Crystal & Symmetry & Theory & ΔHf [eV/atom] & lab value \\
\hline
tin disulfide & I-42d & PET-OMAD-S+D3(BJ) (machine-learned potential) & -0.44 & SnS2 (hexagonal, P-3m1): formation enthalpy = -153.6 kJ/mol, or -0.5307 eV/atom (298.15 K) \\